First-principles data

Formula  Space group  Case  Functional  Result  expt.
cubic InPtZr6  Pm-3, No. 200  -  HSE06  lowest optical phonon at the zone centre (negative if imaginary) 85.89 cm⁻¹  -
BaLaNi2Bi2  P-3m1  -  r2SCAN  lowest optical phonon at the zone centre (negative if imaginary) 43.40 cm⁻¹  -
trigonal CdAuLaSb2  P3m1, No. 156  on the lattice of LaAuZnSb2  HSE06  lowest optical phonon at the zone centre (negative if imaginary) 49.59 cm⁻¹  -
HgAs2  P-3m1  -  LDA  lowest optical phonon at the zone centre (negative if imaginary) 71.99 cm⁻¹  -
MnOsAl  P4/nmm  -1% uniaxial strain along [100]  PET-OMat-S (machine-learned potential)  lowest optical phonon at the zone centre (negative if imaginary) 109.0 cm⁻¹  -
tetragonal Li2NaBN2  I4/mmm, No. 139  -  PET-OMAD-S+D3(BJ) (machine-learned potential)  lowest optical phonon at the zone centre (negative if imaginary) -119.7 cm⁻¹  -
rhombohedral Al3Zn3Ag2  R32, No. 155  -  HSE06  lowest optical phonon at the zone centre (negative if imaginary) 59.50 cm⁻¹  -
rhombohedral ZrCaO3  R-3c, No. 167  -  PBEsol  lowest optical phonon at the zone centre (negative if imaginary) -139.0 cm⁻¹; mean electronic relative permittivity 4.646; long-wavelength refractive index (mean over directions) 2.155; birefringence (extraordinary less ordinary index) -0.042  ZrCaO3 (orthorhombic perovskite, Pnma): refractive index 2.05 (at 589 nm, least principal value)
tetragonal HgBaPH  P4/nmm, No. 129  -  PET-MAD-S 1.6 (machine-learned potential)  lowest optical phonon at the zone centre (negative if imaginary) 39.09 cm⁻¹  -
tetragonal TiPbO3  -  -1% uniaxial strain along [100]  PBEsol  lowest optical phonon at the zone centre (negative if imaginary) 97.03 cm⁻¹  -
rhombohedral AlMgPSe  R3m, No. 160  -  r2SCAN  lowest optical phonon at the zone centre (negative if imaginary) 80.07 cm⁻¹  -
Ag2Al  Cmmm  -  r2SCAN  lowest optical phonon at the zone centre (negative if imaginary) 70.54 cm⁻¹  -